Simulation summary

formula & space group & functional & direct optical absorption onset E$_{onset}$ at 1 μm⁻¹ [eV] & calculated excess of the optical onset over the energy gap [eV] & direct optical absorption onset E$_{onset}$ at 10 μm⁻¹ [eV] & direct contribution to the absorption coefficient at 589 nm [per μm] & maximum theoretical PV efficiency for a 0.5-micrometer-thick absorber (direct absorption only) [%] \\
\hline
CH$_{3}$OSCl & P2$_{1}$/c & r²SCAN+rVV10 shifted to the HSE06 gap & 3.33 & 0.01 & 3.81 & 0.00 & 2.0 \\
US2O9 & P-1 & r²SCAN shifted to the HSE06 gap+SOC & 4.32 & 0.09 & 5.25 & 0.00 & 0.0 \\
K$_{3}$Sc$_{2}$InO$_{6}$ & C2/m & r²SCAN shifted to the HSE06 gap & 5.30 & 0.13 & 5.74 & 0.00 & 0.0 \\
TlNiIrCl6 & P312 & r²SCAN+U+rVV10 shifted to the HSE06 gap & 3.42 & 0.08 & 3.65 & 0.00 & 1.6 \\
NaBiH$_{2}$F$_{8}$ & P$\bar{1}$ & r²SCAN+rVV10 shifted to the HSE06 gap & 5.17 & 0.05 & 5.59 & 0.00 & 0.0 \\
MoO3 & P-1 & r²SCAN shifted to the HSE06 gap & 3.40 & 0.49 & 3.87 & 0.00 & 1.9 \\
CuFeIO$_{6}$ & Pc & r²SCAN shifted to the HSE06 gap & 2.77 & 0.02 & 2.82 & 0.00 & 7.5 \\
CuZn$_{2}$SeO$_{6}$ & C2/c & r²SCAN shifted to the HSE06 gap & 3.21 & 0.47 & 3.78 & 0.00 & 2.3 \\